Calculated properties

HSE06-D3(BJ)//r2SCAN+rVV10 with a CCSD(T) cluster correction run on (110)-oriented silicon in which every top surface atom carries one F atom, etch step (*Si)(*SiF)2SiF + MeOH(g) → (*Si)(*SiF)2Si(OCH3) + HF(g) (MeOH replacing F), 1.25 nm² cell (remark: not checked against measurements) finished: initial-state adsorption energy E_ad (negative for binding) = -0.46 eV, E_rxn (non-interacting products minus non-interacting reactants) = 0.05 eV, reaction energy ΔE_r (free reactants to adsorbed products, desorption excluded) = 0.23 eV, energy required to desorb the volatile reaction product = -0.18 eV
rev-vdW-DF2//r2SCAN+rVV10 run on (101)-oriented α-cristobalite SiO2 with 4.9 single surface silanol groups per square nanometer, etch step (*O)3Si(CF3) + H2O(g) → (*O)3Si(OH) + CHF3(g) (H2O replacing CF3), 1.63 nm² cell (remark: not checked against measurements) finished: initial-state adsorption energy E_ad (negative for binding) = -0.52 eV, E_rxn (non-interacting products minus non-interacting reactants) = -1.41 eV, reaction energy ΔE_r (free reactants to adsorbed products, desorption excluded) = -1.67 eV, energy required to desorb the volatile reaction product = 0.26 eV